Computed values

According to r2SCAN+rVV10, Fm-3m LiBr(100) on P63mc CdSe(10-10) has a work of separation of 0.317 J/m², a shortest distance across of 2.53 Å and an interface dipole of -0.430 eV. According to r2SCAN with HSE06 band edges, HfNi on amorphous ZrO2 (remark: a learned potential made the glass; doubtful) has a hole barrier of 4.20 eV. At the r²SCAN level, Sc$_{5}$Zr$_{4}$N$_{10}$ (C2/m) shows a bulk modulus of 216 GPa. At the r2SCAN+rVV10 level, CaF$_{2}$(111) covered by Y(0001) (remark: this method failed a lab check: a work of adhesion's change between two substrates) shows a work of separation of 0.740 J/m², a work of adhesion (at most twice the metal's surface energy) of 0.743 J/m² and a contact angle of 113 degrees. According to r2SCAN+rVV10 with HSE06 band edges, LaBO$_{3}$(101) on top of BeS(110) has a valence offset (film less substrate) of -0.754 eV and a conduction offset (film less substrate) of 1.90 eV. According to r2SCAN+rVV10, polar orthorhombic hafnia-type ZrO$_{2}$(210) covered by Nb(110) (remark: this method failed a lab check: a work of adhesion's change between two substrates) has a work of separation of 1.73 J/m², a work of adhesion (at most twice the metal's surface energy) of 1.73 J/m² and a contact angle of 107 degrees. According to r2SCAN+rVV10, the cubic CuI(100)/ZnTe(100) interface, lattice match 2 has a work of separation of 1.18 J/m², a shortest distance across of 2.51 Å and an interface dipole of 0.193 eV. According to r2SCAN+rVV10, Fm-3m LiCl(100) on I4/mmm SrO2(001), fit 2 has a work of separation of 0.298 J/m², a shortest distance across of 2.00 Å and an interface dipole of 0.436 eV. At the r2SCAN+rVV10 level, AlF$_{3}$(11$\bar{2}$0) covered by Ta(110) (remark: this method failed a lab check: a work of adhesion's change between two substrates) shows a work of separation of 0.740 J/m², a work of adhesion (at most twice the metal's surface energy) of 0.742 J/m² and a contact angle of 138 degrees. According to r2SCAN+rVV10, the ε-GaSe(0001)/cubic ZnS(111)A interface has a work of separation of 0.177 J/m², a shortest distance across of 3.41 Å and an interface dipole of -0.0539 eV. According to r2SCAN+rVV10 with HSE06 band edges, P63/mmc Cd(0001) on Cmcm Ta3N5(001) (remark: this method failed a lab check: a barrier's change between two metals on one substrate) has an electron barrier of 0.411 eV and a hole barrier of 1.82 eV. According to r2SCAN+rVV10, MgTiO$_{3}$(10$\bar{1}$4) covered by Ta(110) has a spacing of 1.41 Å. At the HSE06 + SOC level, the interface of In$_{0.5625}$Al$_{0.0625}$Ga$_{0.375}$As with InAlAs (In content 25%) (substrate: InP(001)) shows an electron barrier from the first layer into the second of 0.774 eV, a hole barrier from the first layer into the second of 0.288 eV, a calculated first layer's gap of 0.691 eV and a calculated second layer's gap of 1.75 eV. According to r2SCAN+rVV10, HfC(110) covered by Mg(0001) has a spacing of 2.09 Å. At the r2SCAN+rVV10 with HSE06 band edges level, CrSBr(001) on top of TiO$_{2}$(101) [P4$_{2}$/mnm] shows a valence offset (film less substrate) of -0.115 eV and a conduction offset (film less substrate) of -1.76 eV. At the r2SCAN+rVV10 with HSE06 band edges level, MgSe(100) on top of Ga$_{2}$AsP(001) [zincblende (100)] shows a valence offset (film less substrate) of -1.16 eV and a conduction offset (film less substrate) of -0.379 eV. According to r2SCAN+rVV10, the Ir(111)/tetragonal GeO$_{2}$(100) interface has a shortest distance across of 2.02 Å and an interface dipole of -0.916 eV. At the r2SCAN+rVV10 with HSE06 band edges level, MgF$_{2}$(101) on top of LiRhO$_{2}$(0001) shows a valence offset (film less substrate) of -6.36 eV and a conduction offset (film less substrate) of -0.107 eV. According to r²SCAN, calcium pyroantimonate (Imma) has a formation energy of -2.36 eV per atom. At the r2SCAN+rVV10 with HSE06 band edges level, As$_{2}$Te$_{3}$(201) on top of SnF$_{3}$(100) shows a valence offset (film less substrate) of 2.41 eV and a conduction offset (film less substrate) of -0.897 eV. According to r²SCAN, Zr2Ta2GeB6 (P-6m2) has a formation energy of -0.83 eV per atom. According to r2SCAN+rVV10 with HSE06 band edges, InGaN$_{2}$(100) [wurtzite (11-20)] on top of ZnSe(100) has a valence offset (film less substrate) of 0.208 eV and a conduction offset (film less substrate) of -0.539 eV. According to r2SCAN+rVV10, PtS$_{2}$ monolayer on a RuO$_{2}$(110) electrode has a unrelaxed work of separation of 0.395 J/m², a spacing of 2.32 Å, a work function of the contact of 5.47 eV and a change of vacuum level on adding the sheet of 0.157 eV. According to r2SCAN+rVV10, the SrF$_{2}$(111)/BeTe(111)B interface, lattice match 2 has a work of separation of 0.806 J/m², a shortest distance across of 1.50 Å and an interface dipole of -1.26 eV. According to r2SCAN+rVV10, the TiN(100)/NdHg(110) interface, lattice match 2 has a work of separation of 1.64 J/m², a shortest distance across of 2.55 Å and a contact potential of -0.576 eV. According to r2SCAN+rVV10 with HSE06 band edges, Ag(111) deposited on AlF$_{3}$(01$\bar{1}$2) (remark: this method failed a lab check: a barrier's change between two metals on one substrate) has an electron barrier of 1.87 eV and a hole barrier of 8.87 eV. According to r²SCAN, K in Al at 600 K has a free energy of segregation to grain boundaries of -1.77 eV, a segregation energy at the deepest site of -2.53 eV and a volume added per dissolved atom of 22.2 Å³. At the r2SCAN+rVV10 level, the Pt(110)/trigonal La$_{2}$O$_{3}$(01$\bar{1}$1) interface shows a shortest distance across of 2.05 Å and an interface dipole of 1.95 eV. According to r²SCAN, the TiAl/BeTe(110) metal-semiconductor junction has an interface energy of 0.460 J/m². According to r2SCAN+rVV10 with HSE06 band edges, cubic CdSe(110) on top of GaSb(110) has a valence offset (film less substrate) of -1.42 eV and a conduction offset (film less substrate) of -0.640 eV. At the r2SCAN+rVV10 level, the cubic CdS(110)/MgTe$_{2}$O$_{5}$(110) interface, lattice match 2 shows a work of separation of 0.542 J/m², a shortest distance across of 2.39 Å and an interface dipole of 0.673 eV. At the HSE level, Ca2HfGeO6 (R3) shows a calculated band gap of 5.73 eV.